DFT results

full-Heusler Ru<sub>2</sub>VGe was studied in r²SCAN, where its bulk modulus K equals 258 GPa.
TaOs<sub>4</sub>Al<sub>3</sub> (Pmma, No. 51) was studied in r²SCAN, where its bulk modulus K equals 263 GPa.
Within r²SCAN, Mn<sub>3</sub>Ni<sub>4</sub>Al (Im-3m, No. 229) is found to have a bulk modulus K of 157 GPa.
Zr<sub>6</sub>CuSn<sub>2</sub> (Cmcm, No. 63) was studied in r2SCAN+rVV10, where its bulk modulus K equals 114 GPa.